At the r²SCAN level, the (110) face of Y₄ZrN₅ [I4/mmm, no. 139] shows a surface energy of 1.2 J/m2.